Calculated properties

Calculations on BaLaSi4N7 in P63mc (at 300 K) with DFT-r2SCAN yield a 50% quantile of the κ_L-weighted phonon frequency distribution of 62 cm^-1 and a 90% quantile of the κ_L-weighted phonon frequency distribution of 328 cm^-1.
With DFT-r2SCAN, we obtain for BaZnP2O7 in P-1 a vibrational free energy F_vib at T = 50 K of 86 meV/atom, a vibrational free energy F_vib at T = 100 K of 84 meV/atom, a vibrational free energy F_vib at T = 200 K of 75 meV/atom, a vibrational free energy F_vib at T = 298 K of 58 meV/atom, a vibrational free energy F_vib at T = 600 K of -25 meV/atom and a vibrational free energy F_vib at T = 1000 K of -186 meV/atom.